Calculated properties

formula & space group & case & functional & remark & formation energy [eV per atom] \\
\hline
Ba3Sc2Cu2O5S2 & I4/mmm & - & MACE-MPA-0 (machine-learned potential) & - & -2.43 \\
C$_{7}$H$_{3}$F$_{2}$Sb & P2$_{1}$/m, #11 & - & PBEsol+D3(BJ) & - & -0.07 \\
W$_{2}$Pd$_{2}$AgAu & Imma, #74 & - & OFR2 & doubtful: it includes the strain energy of another functional's geometry & -0.03 \\
Ti$_{5}$Sn & Cmmm, #65 & - & RPA@r2SCAN & - & -0.22 \\
InGa$_{3}$P$_{2}$Sb$_{2}$ & Cmm2, #35 & - & MACE-MPA-0 (machine-learned potential) & - & -0.21 \\
PbHg$_{2}$S$_{3}$ & P3m1, #156 & - & MS0 & - & -0.18 \\
C$_{10}$H$_{6}$Br$_{6}$N$_{2}$O$_{2}$ & P$\bar{1}$, #2 & - & r2SCAN+D3(BJ) & doubtful: it includes the strain energy of another functional's geometry & -0.20 \\
CsPo & Pbam, #55 & - & HSE06 & - & -0.88 \\
Mg2ZnCdO4 & P1 & P1 order & rev-vdW-DF2 & doubtful: it includes the strain energy of another functional's geometry & -2.09 \\
Tl$_{2}$GeSe$_{3}$ & P$\bar{1}$, #2 & - & GGA-PBEsol & - & -0.32 \\
La4ZnAg2Ga & R3m & R3m order with 25% unlike pairs & GGA-PBEsol & - & -0.33 \\
La$_{2}$HfO$_{2}$ & I4/mmm, #139 & - & GGA-PBEsol & - & -1.74 \\
Ag12NiIn3 & P4/mmm & - & LDA & doubtful: it includes the strain energy of another functional's geometry & 0.03 \\
MoW$_{3}$S$_{7}$Te & P3m1, #156 & - & r2SCAN+D3(BJ) & - & -0.85 \\
InB$_{3}$N$_{4}$ & R3m, #160 & - & PET-OMAD-S (machine-learned potential) & - & -0.44 \\
Ti2Ta2Nb2C3 & C2/m & - & GGA-PBEsol & - & -0.63 \\